[CCSD(T)//ωB97X-D3(BJ)] gas-phase reaction of B(SiH3) with a free electron to produce B and the SiH3⁻ anion (remark: not checked against measurements; a structure keeps a stray imaginary mode): Eth (thermochemical, 0 K) = 1.15 eV
[ωB97M-V//ωB97X-D3(BJ)] gas-phase dissociative electron attachment e⁻ + HfCpF2 → HfCpF + F⁻ (remark: not checked against measurements; spin-contaminated): Eth (thermochemical, 0 K) = 3.35 eV
[scalar-relativistic CCSD(T)] an isolated pair of neutral Pd and La atoms, lowest electronic state found, relative to the separate atoms (remark: not checked against measurements): interaction energy at a separation of 2 Å = -1.999 eV, interaction energy at a separation of 2.2 Å = -3.343 eV
[ωB97M-V//PBE0-D3(BJ)] gaseous IrHF2: E(BS singlet) − E(triplet) = 28.2 kJ/mol
[scalar-relativistic r²SCAN] two-atom system of uncharged Sr and Ag in free space, lowest electronic state found: relative energy E_rel of the second-lowest vs. the lowest electronic configuration found at 0.35 Å = 0.07 eV, relative energy E_rel of the second-lowest vs. the lowest electronic configuration found at 0.4 Å = 0.20 eV, relative energy E_rel of the second-lowest vs. the lowest electronic configuration found at 0.45 Å = 0.01 eV, relative energy E_rel of the second-lowest vs. the lowest electronic configuration found at 0.5 Å = 0.22 eV, relative energy E_rel of the second-lowest vs. the lowest electronic configuration found at 0.6 Å = 0.40 eV, relative energy E_rel of the second-lowest vs. the lowest electronic configuration found at 0.7 Å = 0.56 eV
[rev-vdW-DF2] surface reaction HF_ad → F_ad + H_ad on the Ni termination of δ-Ni2Si(100) (unit cell with b < a < c): length of the breaking F-H bond in the transition state = 1.46 angstrom, magnitude of the imaginary frequency at the transition state in the rigid-slab approximation = 432 1/cm, q_Bader(ads) at the TS = -0.50 e, zero-point vibrational energy correction to the forward reaction barrier = -0.15 eV
[ωB97X-D3(BJ)] gaseous NbO2Cl⁻, doublet, anion of: chlorodioxoniobium: centre-to-ligand Nb–O distance = 1.743 angstrom, d(Nb–Cl) = 2.416 angstrom, bond angle ∠(Cl–Nb–O) = 119 degrees, bond angle ∠(O–Nb–O) = 112 degrees
[HISS] low quartz (O2Si), beryllium dopant on a silicon site (Be_Si), net spin 0 μB at charge 0 and 1 μB at charge -1 (remark: the spin is unsure; a lower electronic state was found; such values missed their lab check): reorganization energy in charge state 0, from the optimized geometry of charge state -1 = 3.15 eV, reorganization energy in charge state -1, from the optimized geometry of charge state 0 = 5.29 eV
[binary-encounter-Bethe (BEB) theory on Hartree-Fock orbitals with an ωB97M-V threshold] gaseous NHCl2, name: dichloroamine (remark: not checked against measurements): electron-impact total ionization cross section (TICS) at 12 eV = 0.186 Å², electron-impact total ionization cross section (TICS) at 15 eV = 1.02 Å², electron-impact total ionization cross section (TICS) at 20 eV = 2.81 Å², electron-impact total ionization cross section (TICS) at 30 eV = 5.46 Å², electron-impact total ionization cross section (TICS) at 50 eV = 7.73 Å², electron-impact total ionization cross section (TICS) at 70 eV = 8.24 Å²
[r²SCAN+rVV10] clean Cu(111) surface, Xe atom (no bond to the surface) of reacted XeF2 (split into Xe (with no bond to the surface) and 2 × F (on Cu)), coverage 1.14 per nm² (remark: other products may be lower): height h above the top non-H atom of the adsorbate-free slab = 3.1 angstrom
[HSE06 (partly with r²SCAN force constants) + T-matrix and Boltzmann transport] zinc-blende Ge0.5Si0.5, aluminum dopant on a silicon site (Al_Si), ordered model, charge -1, no free-carrier scattering, 1e20 defects/cm³ (remark: the same calculation in r2SCAN missed its lab check on dopants that give free carriers; the change in the bonds probably reaches beyond the atoms calculated; the real, disordered material conducts heat much less well): lattice thermal conductivity at 300 K with a boundary scattering length of 20 nm = 9.58 W/m-K, lattice thermal conductivity at 300 K with a boundary scattering length of 100 nm = 23.8 W/m-K, lattice thermal conductivity at 300 K with a boundary scattering length of 1000 nm = 54.1 W/m-K
[HSE06] lithium barium silicide Li2BaSi (space group Pmmn, No. 59), r2SCAN structure, axes a < c < b (remark: its Fermi surface is small, so slight doping could change this greatly): ballistic-limit conductance per cross-sectional area, current crossing the (111) plane = 0.0221 ×10¹⁵ S/m²
[RPBE] CuAl2 intermetallic (space group I4/mcm, No. 140), tin dopant on an aluminum site (Sn_Al) (remark: not checked against measurements): ΔEf relative to the most stable Sn site (Cu-rich limit set by E_f = 0 for a native defect) = 0.00 eV, ΔEf relative to the most stable Sn site (Al-rich limit set by E_f = 0 for a native defect) = 0.00 eV, formation energy relative to the most stable Sn site, at the midpoint of the chemical potential range = 0.00 eV
[r²SCAN ΔSCF] monoclinic HfO2 (space group P21/c), Sn on Hf's site next to interstitial F, charge -1, atom: Sn with 7 O at 2.01 to 2.43 Å, part of the defect (remark: such values missed their lab check, which had only other elements): Sn 3d binding energy minus that of tin substituting for hafnium in charge state 0 = -0.29 eV, initial-state contribution to the Sn 3d core-level shift relative to substitutional Sn on the Hf site in charge state 0 = -0.31 eV, final-state relaxation contribution to the Sn 3d BE shift (reference: Sn on the Hf sublattice at charge 0) = 0.02 eV
[PBEsol] zinc blende GaN with Mg on 2.08% of the cation sites and O on 2.08% of the anion sites, stress-free, one quasi-random Ga47MgN47O cell (remark: the same calculation in HSE06 missed its lab check): calculated electronic band gap (counting any defect levels) = 1.66 eV
[r²SCAN+rVV10] 2H-MoTe2, hydrogen dopant on a tellurium site (H_Te) (remark: the spin is unsure): no. of unpaired electrons for defect charge +1 = 0.0, no. of unpaired electrons for defect charge 0 = 1, H local moment for q = 0 (PAW sphere) = 0.00 μ_B
[ωB97M-V/SMD//B3LYP-D4] In–Sb oxidation by H2O2(aq) in InSb modeled as the In(OH)2(H2O)-SbH2 cluster, 3 further explicit waters, etchant at 1 mol/L, multistep oxidation (remark: this method missed its lab check; probably too high, as this functional overestimates saddles with a long O-O bond; includes the metal's uptake of water; the metal may hold too few waters): Gibbs free energy of TS2 (Sb–O bond formation, In–Sb and O–O bond cleavage, H transfer) relative to the separated reactants at 25 °C = 112.1 kJ/mol
[RPBE ΔSCF on r²SCAN+rVV10 geometries] bare RuAl(110), O atom (bonded to C) of intact adsorbed CO, coverage 1.00 per nm² (remark: not checked against measurements): O 1s binding energy shift relative to O bonded to C in gas-phase CO (work function of the adsorbate-free surface added) = -6.23 eV
[r²SCAN-D4//ωB97X-D3(BJ)] product adduct of the vapor-phase abstraction step PtF6 + CH3 → PtF5 + CH3F, doublet (remark: not checked against measurements; strong spin-orbit coupling is left out): 298 K enthalpy referenced to the isolated reactants = -303.0 kJ/mol
[r2SCAN] P substituting for Si at the (101) twin boundary in MnP-type NiSi, substituting on the most open Si site, one solute atom per 1.01 nm² (remark: not checked against measurements): energy change on moving the solute from a substitutional site in bulk NiSi to the segregation site = -0.06 eV
[optB88-vdW//rev-vdW-DF2] Rh(C2H5)/RhAl(110) with mixed Al/Rh termination (remark: the same calculation in rev-vdW-DF2 missed its lab check): E_f [reference phases: Rh(s), CH4(g), H2(g)] = 1.79 eV
[harmonic transition-state theory on r²SCAN+rVV10//rev-vdW-DF2] reaction Al(CH3)3* → Al(CH3)2* + CH3* on Al/Ni-terminated NiAl(110) precovered with 3.2 CH2CHCH2 per nm², 0.94 nm² cell (remark: the same calculation in rev-vdW-DF2 missed its lab check on clean surfaces' barriers; the saddle has no imaginary mode on a rigid slab; may be too fast, as any rise to the separated fragments isn't counted): log₁₀ of the forward rate constant kf (s⁻¹) at 200 °C = 8.5, log₁₀ of the forward rate constant kf (s⁻¹) at 300 °C = 8.9, log₁₀ of the forward rate constant kf (s⁻¹) at 400 °C = 9.3, common logarithm of the reaction probability per surface collision from the gas phase at 300 °C, layer blocking not included = -2.8
[ωB97M-V without VV10//ωB97X-D3(BJ)] gaseous Ni(C2H4)(CO)3, name: tricarbonyl(ethylene)nickel: dipole moment = 1.63 D
[rev-vdW-DF2] gaseous Nb2Cl10, from the crystal with space group P21/c, 2 formula units per primitive cell: dipole moment = 0.00 D, lowest ω_harm = 39 1/cm, mean distance between bonded niobium and chlorine atoms = 2.386 angstrom